{"formula": "gaseous SnMe3(NMe2)", "case": "name: (dimethylamido)trimethyltin", "xc": "ωB97M-V without VV10//ωB97X-D3(BJ)", "remark": "not checked against measurements", "isotropic static electronic polarizability [Å^3]": 16.8}